First-principles data

DFT-r2SCAN run on orthorhombic Co₃Al₂B₂ (Cmmm) finished: stiffness matrix element C11 = 357 GPa, stiffness matrix element C12 = 157 GPa, stiffness matrix element C13 = 141 GPa, stiffness matrix element C22 = 335 GPa, stiffness matrix element C23 = 117 GPa, stiffness matrix element C33 = 336 GPa
DFT-r2SCAN run on hexagonal ZrNb₆Sn₆ (P6/mmm) finished: stiffness matrix element C11 = 248 GPa, stiffness matrix element C12 = 84.7 GPa, stiffness matrix element C13 = 49.9 GPa, stiffness matrix element C33 = 212 GPa, stiffness matrix element C44 = 75.1 GPa